DFT results

- diamond cubic Si (Fd-3m), In on Si's site next to In on Si's site, charge -1, spin 1/2, about D3d symmetry, nucleus: Si with 4 Si at 2.34 to 2.36 Å, 5.83 Å from the atom with the most spin, mean of 6 alike: DFT-HSE06 (remark: the isotropic part lacks core polarization) isotropic HFCC of ²⁹Si -12.7 MHz, ²⁹Si anisotropic HFCC A_aniso (A∥ = A_iso + 2A_aniso) -1.76 MHz
- 4H-SiC (P63mc), pair made of a fluorine-for-carbon substitution and a carbon-site vacancy, 4H polytype, charge +2, spin 1/2, on the quasi-cubic site of C and the quasi-cubic site of C, about C1 symmetry, nucleus: Si with 3 C at 1.86 to 1.91 Å and 1 Si at 2.60 Å, 3.2 Å from the atom with the most spin: PBEsol on HSE06 geometries (remark: the isotropic part lacks core polarization) isotropic HFCC of ²⁹Si -183 MHz, ²⁹Si anisotropic HFCC A_aniso (A∥ = A_iso + 2A_aniso) -20.7 MHz